alpha-Al2O3, nearest-neighbor Y_Al–Zn_Al pair, charge 0, spin 1/2, about C1 symmetry, nucleus: Al with 6 O at 1.85 to 1.96 Å, 1.92 Å from the atom with the most spin | HSE06 | ²⁷Al nuclear quadrupole coupling constant (NQCC): 3.66 MHz | EFG asymmetry parameter η: 0.82 | spin density integrated over the atom's Voronoi cell: -0.003 electrons | site-projected net spin of s character (PAW sphere): -0.002 electrons | l = 1 component of the spin population in the atom's PAW sphere: -0.003 electrons
wurtzite AlN (P63mc), C on N's site next to Ge on Al's site, charge +1, spin 1/2, about Cs symmetry, nucleus: Al with 4 N at 1.88 to 1.93 Å, 4.81 Å from the atom with the most spin | DD-PBE0 on HSE06 geometries | ²⁷Al nuclear quadrupole coupling constant (NQCC): 4.69 MHz | spin density integrated over the atom's Voronoi cell: 0.005 electrons